Computed values

According to DFT-PBEsol, MoPt2-type VNi2 ((010) biaxial strain, ε = +1.6%) has a density of states within about 0.2 eV of the Fermi level of 0.872 states/eV per atom, a mean Fermi velocity of 3.308 10⁵ m/s, an energy relative to the unstrained cell of 3.565 meV/atom and a mean in-plane stress, positive in tension of 3.092 GPa.
According to DFT (r2SCAN), ε1-Cu3Ge ((001) biaxial strain, ε = +1.5%) has a density of states within about 0.2 eV of the Fermi level of 0.254 states/eV per atom and a mean in-plane stress, positive in tension of 2.632 GPa.
According to rSCAN, ordered BaRhSi1.5Ge1.5 (C2) (uniaxial [001] strain of -0.75%) has a density of states within about 0.2 eV of the Fermi level of 0.400 states/eV per atom.
According to rSCAN, Y4NS3 (Cmmm) has a density of states within about 0.2 eV of the Fermi level of 0.318 states/eV per atom.
According to LDA (VWN), Hf2IrAl3 (R-3m) has a density of states within about 0.2 eV of the Fermi level of 0.653 states/eV per atom.
At the DFT-PBEsol level, CaCu4As2 (R-3m) (+6.75% shear strain between [0001] and [1-100]) shows a density of states within about 0.2 eV of the Fermi level of 0.213 states/eV per atom, an energy relative to the unstrained cell of 5.960 meV/atom and a shear stress of 1.801 GPa.
At the DFT (r2SCAN) level, Sr2Rh (Fm-3m) shows a density of states within about 0.2 eV of the Fermi level of 0.949 states/eV per atom, a mean Fermi velocity of 3.342 10⁵ m/s, a shear modulus (Hill average) of 12.62 GPa, a Young's modulus (Hill average) of 33.67 GPa, an elastic constant C11 of 81.20 GPa and an elastic constant C12 of 10.08 GPa.
According to HSEsol, MgZrRuRh (F-43m) has a density of states within about 0.2 eV of the Fermi level of 0.464 states/eV per atom, a mean Fermi velocity of 6.774 10⁵ m/s, a shear modulus (Hill average) of 82.24 GPa, a Young's modulus (Hill average) of 213.6 GPa, an elastic constant C11 of 298.5 GPa and an elastic constant C12 of 115.7 GPa.
At the vdW-DF3-opt2 level, Sc2ZrPdCu2Al3 (Amm2) shows a density of states within about 0.2 eV of the Fermi level of 0.633 states/eV per atom.
At the rMS-RPBEl level, LaIr2 (Fd-3m) shows a density of states within about 0.2 eV of the Fermi level of 0.612 states/eV per atom.
According to DFT (LDA), YPd (Cmcm) has a density of states within about 0.2 eV of the Fermi level of 0.640 states/eV per atom and a mean Fermi velocity of 4.781 10⁵ m/s.
At the optB88-vdW level, SrPdAs (P63/mmc) shows a density of states within about 0.2 eV of the Fermi level of 0.779 states/eV per atom.